DFT results

With PBE, we obtain for a neutral Fe-on-Co antisite in Fe7Co in Im-3m (32-atom cell) an average outward displacement of the defect's nearest neighbors of 0.007 Å and a greatest distance moved by any host atom of 0.007 Å.
Calculations on the neutral vacancy in gray selenium (Se) (calculated in a cell of 27 atoms) with PBEsol yield an average outward displacement of the defect's nearest neighbors of -0.208 Å and a greatest distance moved by any host atom of 0.253 Å.
With PBEsol, we obtain for the neutral Mn vacancy (site 2 of 2) in manganese nickel fluoride (Mn$_3$NiF$_8$) in P2/m (calculated in a cell of 24 atoms) an average outward displacement of the defect's nearest neighbors of 0.198 Å and a greatest distance moved by any host atom of 0.312 Å.
Calculations on the neutral Zr vacancy (site 1 of 2) in hafnium zirconium titanium nitride (HfZr$_2$TiN$_4$) in R3m (calculated in a cell of 32 atoms) with PBE yield an average outward displacement of the defect's nearest neighbors of 0.071 Å and a greatest distance moved by any host atom of 0.087 Å.
Calculations on a neutral Ca-on-Ba antisite defect in double perovskite Ba$_2$CaOsO$_6$ (calculated in a cell of 30 atoms) with LDA yield an average outward displacement of the defect's nearest neighbors of -0.034 Å and a greatest distance moved by any host atom of 0.596 Å.
With PBEsol, we obtain for the neutral Mg vacancy in ordered Mg$_{0.5}$Cd$_{0.5}$Ag in Fm$\bar{3}$m (calculated in a cell of 32 atoms) an average outward displacement of the defect's nearest neighbors of -0.094 Å and a greatest distance moved by any host atom of 0.094 Å.
With PBEsol, we obtain for a neutral Tl-on-Sb antisite defect in TlSbPBr in R3m (calculated in a cell of 28 atoms) an average outward displacement of the defect's nearest neighbors of 0.124 Å and a greatest distance moved by any host atom of 0.138 Å.
Calculations on a neutral P-on-Al antisite defect (next to 1 As and 3 Sb) in Al$_4$P$_2$AsSb in R3m (calculated in a cell of 32 atoms) with r²SCAN yield an average outward displacement of the defect's nearest neighbors of 0.084 Å and a greatest distance moved by any host atom of 0.171 Å.